- Ca$_{2}$GeSe$_{4}$ [Cmmm]: HSE calculated E$_{g}$ 0.4 eV
- Fe$_{3}$Co$_{2}$Ni$_{7}$ [C2]: HSE calculated E$_{g}$ 0.0 eV
- SiO$_{2}$ [C2/m]: PBE0 calculated E$_{g}$ 8.9 eV [observed: SiO2 (phase not stated): band gap 9.0 eV (300 K)]
- Ge4Sn2S3Se3 [Cm]: GGA-PBEsol calculated E$_{g}$ 0.0 eV
- Na$_{3}$VTe$_{4}$ [P$\bar{4}$3m]: B1WC calculated E$_{g}$ 2.1 eV
- Ru$_{6}$Ag$_{6}$CuNi$_{3}$ [Fmm2]: HSE calculated E$_{g}$ 0.0 eV
- Ti$_{3}$VSiC$_{2}$ [Cmcm]: GGA-PBEsol calculated E$_{g}$ 0.0 eV
- CaB2F8 [P-3m1], -0.8% biaxial strain in the (0001) plane: rev-vdW-DF2 calculated E$_{g}$ 7.9 eV
- CTe2 [Cmce], at 3 GPa: vdW-DF-C09 calculated E$_{g}$ 0.0 eV
- Cs$_{6}$OTe$_{2}$ [P$\bar{3}$m1], at 0.5 GPa: rev-vdW-DF2 calculated E$_{g}$ 1.7 eV
- Co$_{3}$Au$_{3}$Sn$_{2}$ [Pm], +1% uniaxial strain along [010]: HSE12s calculated E$_{g}$ 0.0 eV
- V$_{7}$Mo$_{2}$ [C2/m]: optB88-vdW calculated E$_{g}$ 0.0 eV
- Sr$_{2}$PdLiAs$_{2}$ [P$\bar{6}$m2], +1% uniaxial strain along [010]: HSE calculated E$_{g}$ 0.0 eV
- C$_{6}$H$_{6}$B$_{2}$F$_{2}$O$_{4}$ [P$\bar{1}$]: r²SCAN+D4 calculated E$_{g}$ 3.2 eV
- stannite-type Cu$_{2}$CdGeTe$_{4}$, +2.4% biaxial strain in the (001) plane: r²SCAN (remark: doubtful: the gap is so narrow that the bands may be crossed or inverted) calculated E$_{g}$ 0.0 eV
- ZrV$_{2}$ [P6/mmm]: HSE12s calculated E$_{g}$ 0.0 eV [observed: ZrV2 (Fd-3m): band gap 0 eV (a metal, no gap)]
- Sr$_{2}$Sc$_{2}$O$_{5}$ [P4/mmm], -2.25% biaxial strain in the (100) plane: HSE calculated E$_{g}$ 3.6 eV
- Ba4PbO5 [I4/m]: HSE calculated E$_{g}$ 3.1 eV
- CuAlTe$_{2}$ [Pmn2$_{1}$]: HSE calculated E$_{g}$ 1.0 eV [observed: CuAlTe2 (I-42d): band gap 2.06 eV (approximate)]
- L21 NbCo$_{2}$Al, at 4 GPa: PBEsol+SOC calculated E$_{g}$ 0.0 eV
- PrRhSi [P4/nmm], on the lattice of PrCoSi: HISS calculated E$_{g}$ 0.0 eV
- CaCdPH [P6$_{3}$mc], -1% biaxial strain in the (0001) plane: DD-RSH-CAM calculated E$_{g}$ 2.0 eV
- CCl$_{3}$F$_{3}$Si [C2/m], at 2 GPa: r²SCAN+D4 calculated E$_{g}$ 6.7 eV
- MnGe$_{4}$S$_{5}$ [I4], spins alternating (110) planes: CAM-B3LYP calculated E$_{g}$ 3.1 eV
- tetragonal SrSnO3 [I4/mcm]: N12 calculated E$_{g}$ 2.0 eV [observed: SrSnO3 (Pnma): band gap 4.16 eV]
- Mg3Cd2HgSe6 [P3m1], at 4 GPa: SCAN calculated E$_{g}$ 1.2 eV
- TiSn$_{2}$NbSe$_{8}$ [P3m1], -1% biaxial strain in the (0001) plane: HSE06+D3(BJ) calculated E$_{g}$ 0.0 eV
- Zn$_{2}$SnMg$_{2}$Se$_{5}$ [I4mm]: HSE calculated E$_{g}$ 0.0 eV
- CuGa2AsSe2 [I-4m2]: HSE12s calculated E$_{g}$ 1.1 eV
- Ca2Nb2O7 [C2/m]: HSE calculated E$_{g}$ 5.7 eV [observed: Ca2Nb2O7 (phase not stated): band gap 4.3 eV (powder)]
- PtPdHgIn [Pmmm]: vdW-DF-cx calculated E$_{g}$ 0.0 eV
- CsVF6 [F-43m]: GGA-PBEsol calculated E$_{g}$ 3.4 eV